DFT results

crystal & space group & case & functional & remark & result & expt. \\
\hline
Mo2GeN & P6_3/mmc, hexagonal & - & DFT-r2SCAN & the magnetic order is undecided & maximum local moment m_max 0.31 μ_B; net magnetization 0.00 T; spin polarization ratio at the Fermi energy (absolute value) 0.00 %; lowest energy among non-FM spin configurations, referenced to FM 0.0 meV per magnetic atom & - \\
Ni3Ga2GeSi3 & Pmmn & (021) surface, no spin & DFT-r2SCAN & - & γ_surf 1.42 J m-2 & - \\
Cu2IrRu & P-3m1, trigonal & - & DFT-r2SCAN & - & cell volume per atom 13.0 Å³/atom & - \\
orthorhombic CrAg2O4 & - & - & DFT-r2SCAN & - & heat of formation -1.17 eV atom⁻¹ & formation enthalpy = -732 kJ/mol, or -1.08 eV/atom (298 K) \\
Al3ZnCu2PdRh & R3m, rhombohedral & - & DFT-r2SCAN & - & bulk modulus B_0 159 GPa & - \\
CeTaNb2C4 & R-3m & - & DFT-r2SCAN & - & heat of formation -0.58 eV atom⁻¹ & - \\
Ta3C2 & P-3m1, trigonal & (10-12)-oriented surface & DFT-r2SCAN & - & E_vac − E_F 3.87 eV & - \\
W2IrGaY2O12 & P2_1, monoclinic & - & DFT-HSE06 & - & calculated energy gap 2.34 eV & - \\
Ga4PtCsGe2 & P4/mmm, tetragonal & face: (0 0 1) & r2SCAN+rVV10 & - & A({001})/A_total from the Wulff construction 34 % & - \\
Zn7Hg8GdPSe8S7 & R3m, rhombohedral & - & r2SCAN+rVV10 & - & calculated energy gap 0.21 eV & - \\
InMgLiTe3 & P1, triclinic & - & the study of doping limits (r2SCAN, against HSE06's band edges) & - & E_pin(p-type) − E_VBM 0.85 eV; n-type Fermi-level limit below E_C 0.93 eV; min(n-type doping limit below CBM, p-type doping limit above VBM) 0.85 eV & - \\
HfBa4O6 & R-3c, rhombohedral & - & DFT-PBEsol & - & cell volume per atom 17.8 Å³/atom & - \\
SmLaO2I2 & Pmma, orthorhombic & - & DFT-r2SCAN & - & bulk modulus B_0 24 GPa & - \\
C12As4N12BrF31 & P1, triclinic & (-111)-oriented surface & r2SCAN+rVV10 & - & γ_surf 0.14 J m-2 & - \\
BiAgCs2Se3 & P2_13, cubic & - & r2SCAN+rVV10 & - & shear modulus μ 6 GPa; E 16 GPa & - \\
ordered Sc0.2Al0.8N & R3m, rhombohedral & - & DFT-r2SCAN & - & mass per unit volume 3.43 g/cm³; energy relative to the most stable decomposition products 103 meV/atom; atomization energy per atom 5.88 eV atom⁻¹ & - \\
ZrHf2SrN4 & R-3m, rhombohedral & - & DFT-r2SCAN & - & shear modulus μ 147 GPa; E 358 GPa & - \\
NbHfC2 & R-3m, rhombohedral & - & DFT-PBEsol & - & shear modulus μ 209 GPa; E 504 GPa & - \\
WSi2N4 & P63/mmc & - & DFT-r2SCAN & - & mass per unit volume 6.72 g/cm³; atomization energy per atom 6.31 eV atom⁻¹ & - \\
HfTi2CN2 & C2/m & - & DFT-r2SCAN & - & calculated energy gap 0.00 eV & - \\
Zr5Au2N4 & P-3m1, trigonal & - & DFT-r2SCAN & - & cell volume per atom 14.3 Å³/atom & - \\
TiCa6O8 & Fm-3m, cubic & (100)-oriented surface & DFT-r2SCAN & - & γ_surf 0.74 J m-2 & - \\
Ru4Sc4Ba & Pmmn, orthorhombic & - & DFT-r2SCAN & - & surface energy of the most stable facet and termination 0.01 J m-2; electron work function for the energetically most favorable surface orientation and termination 2.49 eV & - \\
TiVB3 & Cmcm & (010) surface & DFT-r2SCAN & - & E_vac − E_F 3.84 eV & - \\
CsRbSH2Se & Pm, monoclinic & (111)-oriented surface & r2SCAN+rVV10 & - & γ_surf 0.19 J m-2 & - \\
WCu3KS4 & P2_1, monoclinic & - & DFT-r2SCAN & - & mass per unit volume 4.27 g/cm³ & - \\
Ba2Cu3Si & P6/mmm & (11-21) surface & DFT-r2SCAN & - & γ_surf 0.61 J m-2 & - \\
Sr3As2S6 & R3c, rhombohedral & (11-20)-oriented surface, against: CdTe & r2SCAN+rVV10 & - & ionization potential (semilocal DFT) 5.35 eV; electron affinity (semilocal DFT) 3.01 eV & - \\
Bi3GeVMoO12 & P2_1/m, monoclinic & - & DFT-r2SCAN & - & total magnetic moment per atom 0.00 μB per atom & - \\
HfAs2 & Pnma, orthorhombic & - & DFT-r2SCAN & - & shear modulus μ 80 GPa; E 198 GPa & - \\
orthorhombic HfSrO3 & Pnma, orthorhombic & (001)-oriented surface & r2SCAN+rVV10 & - & γ_surf 1.63 J m-2 & - \\
Co2ReWP2 & Pmn2_1, orthorhombic & - & DFT-r2SCAN & - & mass per unit volume 12.86 g/cm³; atomization energy per atom 5.62 eV atom⁻¹; DOS at the Fermi level 0.48 per eV per atom & - \\